Simulation summary

cubic Zn3Al in Pm-3m
functional: vdW-DF3-opt2
atomic volume: 15 A^3/atom

hexagonal Al3NP2 in P63mc, external pressure of 5 GPa
functional: HSE06 hybrid DFT
lattice parameter a: 3.550 angstrom
c-axis lattice parameter: 17.66 angstrom
density: 2.702 g/cm3
avg. NN distance rNN: 2.097 angstrom
shortest Al–neighbor distance in the first coordination shell: 1.866 angstrom
maximum first-shell bond length around aluminum: 2.325 angstrom

monoclinic Al3GaP2Bi2 in C2
functional: r2SCAN meta-GGA
enthalpy of formation: -0.3 eV/atom

rhombohedral Ga7NP3Sb3 in R3m, lattice fixed to that of Ga7NP3As3
functional: HSEsol
theoretical bandgap energy: 0.0 eV

orthorhombic In2Al2NP3 in Amm2, ε_biax = -4.5% in the (001) plane
functional: r2SCAN meta-GGA
atomic volume: 19 A^3/atom

tetragonal VPd7 in I4/mmm
functional: GFN1-xTB (tight binding)
Hill-averaged shear modulus GH: 29.81 GPa
VRH Young's modulus: 83.67 GPa
elastic stiffness coefficient c11: 163.2 GPa
elastic stiffness coefficient c12: 137.5 GPa
elastic stiffness coefficient c13: 134.2 GPa
elastic stiffness coefficient c33: 162.6 GPa

hexagonal VNi5 in P-62m
functional: LAK
density of states within about 0.2 eV of the Fermi energy: 1.015 states/eV per atom

YScIn2N4 in P4mm, -2% uniaxial strain along [001]
functional: r2SCAN meta-GGA
energy relative to the unstrained structure: 4.116 meV per atom
σ (uniaxial, tension positive): -5.133 GPa

monoclinic SrSe3 in Pc
functional: HSE06 hybrid DFT
theoretical bandgap energy: 1.5 eV

cubic Zr6CuSn in Pm-3
functional: HSE06 hybrid DFT
density of states within about 0.2 eV of the Fermi energy: 0.551 states/eV per atom

tetragonal GeSi2 in I41/amd, ε_biax = +2.4% in the (001) plane
functional: DFT (PBEsol)
remark: doubtful: the gap is so narrow that the bands may be crossed or inverted
theoretical lowest direct band-gap energy E_dir: 0.033 eV

HfNb2Mo3 in Cmmm
functional: DFT-LDA
density of states within about 0.2 eV of the Fermi energy: 1.010 states/eV per atom